Simulation summary

clean α-Al2O3(0001) slab, surface Al atom (bonded to 3 O, and to F of the adsorbate; 0.3 Å above the adsorbate-free surface's top heavy atom) beside reacted CF3COOH (split into C2F3O2 (on Al) and H (on O)), coverage 0.73 per nm² by PBEsol ΔSCF on r2SCAN+rVV10 geometries (remark: its lab check passed, but had no case like this; other products may be lower) => ΔEB(Al 2p3/2) relative to the substrate line 0.49 eV